formula & space group & system & functional & density of electronic states g(E) within roughly 0.4 eV on either side of the Fermi level [states/eV per atom] \\
\hline
BaMg6Sn2 & P4/mmm, #123 & Li at the Mg position (14-fold site), 1-in-24 replacement & r²SCAN+SOC & 0.294 \\